Computed values

With DFT-PBEsol, we obtain for orthorhombic TaNbMoC3 in Imm2 an E_form of -0.41 eV per atom.

With DFT-r2SCAN, we obtain for monoclinic MnFe5Sn2Ge2 in Cm (remark: doubtful: it includes the strain energy of another functional's geometry) an E_form of 0.04 eV per atom.

Calculations on simple cubic antimony with vdW-DF-cx yield a Fermi-surface average of vF of 15.88 10⁵ m/s.

With PET-OMAD-S (machine-learned potential), we obtain for Si2CGe in Pmn21 (-1.5% biaxial strain in the (001) plane) an atomic volume of 14.4 Å3/atom.